compound; space group; case; theory; result
WMo2Te6; No. 11; -; r²SCAN+rVV10; energy of formation -0.23 eV/atom
BiRe2O6; C2/c; neutral O vacancy, O-rich; r2SCAN meta-GGA; defect formation energy 4.02 eV